First-principles data

* hexagonal WMoSeS3 [P-6m2]: r2SCAN+rVV10 stiffness coefficient c11 232 GPa, stiffness coefficient c12 55.8 GPa, stiffness coefficient c13 10.5 GPa, stiffness coefficient c33 48.9 GPa, stiffness coefficient c44 15.6 GPa
* Ni3Tl2S2 [R-3m]: r2SCAN optical dielectric constant (real part, 633 nm) 0.76, imaginary permittivity ε″ at 633 nm 12
* tetragonal SrOs2F11 [I4/mcm]: r2SCAN shifted to the HSE06 gap ordinary index no at 589 nm (E ⊥ c) 1.41, refractive index along the c axis at 589 nm 1.65
* orthorhombic Pd4Se [Fdd2]: r2SCAN average volume per atom 16 Å³/atom
* Ba2AuPaTe5 [Cmc21]: r2SCAN+rVV10 average volume per atom 35 Å³/atom
* monoclinic Ni2PdPt8 [C2/m]: r2SCAN unsigned quadrupole coupling constant (QCC) of Pd 27.9 MHz, highest Pd NQR frequency 7.99 MHz
* tetragonal Pd12InGa3 [P4/mmm]: r2SCAN C_abs/V of a small sphere in water (400–700 nm) 14 μm²/μm³, C_abs/V of a small sphere in water (700–1350 nm) 4.6 μm²/μm³
* hexagonal BaPt3Ag2 [P6/mmm]: r2SCAN R at λ = 450 nm 54 %, R at λ = 550 nm 56 %, R at λ = 633 nm 59 %, R at λ = 650 nm 59 %
* monoclinic Na3Tl2RuO6 [C2/m]: r2SCAN plasma energy ħω_p 1.45 eV, Fermi-surface rms average of vF 2.09 ×10⁵ m/s, ρ0 × λ 64.4 ×10⁻¹⁶ Ω m², lowest Drude plasma frequency 0.69 eV, ħω_p (max) 1.76 eV, resistivity–mean free path product along the best axis 44.7 ×10⁻¹⁶ Ω m²
* Y6Cu2Ag [Immm]: r2SCAN average volume per atom 26 Å³/atom
* Y4NiIr3 [Pmmm]: r2SCAN occupation n_4d per Y atom 2.1, normalized first moment of the occupied Y 4d projected density of states about EF -2.69 eV, occupation n_3d per Ni atom 8.9, normalized first moment of the occupied Ni 3d projected density of states about EF -1.64 eV, occupation n_5d per Ir atom 8.1, normalized first moment of the occupied Ir 5d projected density of states about EF -2.56 eV
* monoclinic chromium(III) fluoride [C2/m]: r2SCAN+U+rVV10 valence-band hole effective mass at an angle of 15° to a 11 m_0, effective hole mass parallel to b 11 m_0, hole effective mass at 15° from the c* axis 22 m_0
* Tl2AuInBr6 [P1]: HSE06 computed Eg 2.8 eV
* tetragonal Rb2AuBr5 [I4mm]: HSE06 computed Eg 1.5 eV
* monoclinic gallium metaphosphate [P2_1/c]: r2SCAN stiffness coefficient c44 50.9 GPa, stiffness coefficient c55 37.7 GPa, stiffness coefficient c66 31.1 GPa, stiffness coefficient c15 -1.2 GPa, stiffness coefficient c25 -3.7 GPa, stiffness coefficient c35 -11.4 GPa
* orthorhombic RhPdSn [Pnma]: r2SCAN stiffness coefficient c11 224 GPa, stiffness coefficient c12 128 GPa, stiffness coefficient c13 110 GPa, stiffness coefficient c22 248 GPa, stiffness coefficient c23 161 GPa, stiffness coefficient c33 264 GPa
* YRe2 [P63/mmc]: r2SCAN R at λ = 450 nm 55 %, R at λ = 550 nm 60 %, R at λ = 633 nm 66 %, R at λ = 650 nm 66 %
* monoclinic CuAgAu3 [C2/m]: r2SCAN Cu-3d N(EF) per eV per Cu atom 0.10, Ag-4d N(EF) per eV per Ag atom 0.045, Au-5d N(EF) per eV per Au atom 0.087
* tetragonal La5IrSe4 [I4/mmm]: r2SCAN+rVV10 La–Ir nearest-neighbor distance 2.75 Å, La–Se nearest-neighbor distance 3.05 Å
* EuThV2O8 [I-4m2]: r2SCAN magnetic moment on the europium atom 6.46 Bohr magnetons
* orthorhombic ScZn2In [Cmcm]: r2SCAN imaginary dielectric function ε2 (interband only) at 0.5 eV 47, imaginary dielectric function ε2 (interband only) at 0.75 eV 44, imaginary dielectric function ε2 (interband only) at 1 eV 34, imaginary dielectric function ε2 (interband only) at 1.25 eV 32, imaginary dielectric function ε2 (interband only) at 1.5 eV 28, imaginary dielectric function ε2 (interband only) at 2 eV 22
* orthorhombic La4PdPt3 [Pmm2]: r2SCAN stiffness coefficient c11 114 GPa, stiffness coefficient c12 70.7 GPa, stiffness coefficient c13 64.6 GPa, stiffness coefficient c22 109 GPa, stiffness coefficient c23 80.8 GPa, stiffness coefficient c33 104 GPa
* monoclinic Zn2P3Cl [C2/c]: r2SCAN CBM effective mass 0.43 m_0
* triclinic C17H16Cl2FePdS2 [P-1], 57Fe nuclear gamma resonance (NGR) spectrum: r2SCAN+rVV10 Fe Mössbauer isomer shift with respect to α-iron 0.39 mm/s, iron quadrupole splitting Δ 1.94 mm/s, iron electric field gradient (Vzz) 11.6 ×10²¹ V/m², Fe quadrupolar asymmetry parameter ηQ 0.16
* orthorhombic Sr3Pt2Si2 [Immm]: r2SCAN Pt–Si nearest-neighbor distance 2.37 Å, Sr–Si nearest-neighbor distance 3.22 Å, Sr–Pt nearest-neighbor distance 3.33 Å
* tetragonal NiCu2Au [I4/mmm]: r2SCAN Ni-3d N(EF) per eV per Ni atom 0.98, Cu-3d N(EF) per eV per Cu atom 0.14, Au-5d N(EF) per eV per Au atom 0.12
* tetragonal Mn6AlGe [P4/mmm]: r2SCAN unscreened intraband plasma energy 3.47 eV, position of the lowest plasmon resonance 17.52 eV, αs (opaque sample) 44 %, VLT (10 nm film) 24 %, average interband ε₂ between 800 and 2500 nm 36
* tetragonal Ag14InBi [P4/mmm]: r2SCAN mean Bader basin volume V_Bader of Ag 18.0 Å³, mean Bader basin volume V_Bader of In 19.1 Å³, mean Bader basin volume V_Bader of Bi 23.0 Å³
* orthorhombic Ti4Mn3Rh [Pmmm]: r2SCAN Ti–Mn nearest-neighbor distance 2.53 Å, Ti–Rh nearest-neighbor distance 2.63 Å
* trigonal AcCrGeO6 [P-31c]: r2SCAN+U formation energy relative to the convex hull 83 meV atom⁻¹, ρ_calc 6.45 g/cm^3, formation energy per atom including spin-orbit coupling -2.438 eV/atom
* rhombohedral CsUI6 [R-3]: r2SCAN+U formation energy relative to the convex hull 18 meV atom⁻¹, ρ_calc 4.90 g/cm^3
* monoclinic Cr2TaSe6 [C2/m]: r2SCAN+rVV10 stiffness coefficient c44 25.6 GPa, stiffness coefficient c55 23.6 GPa, stiffness coefficient c66 19.7 GPa, stiffness coefficient c15 11.0 GPa, stiffness coefficient c25 0.8 GPa, stiffness coefficient c35 19.9 GPa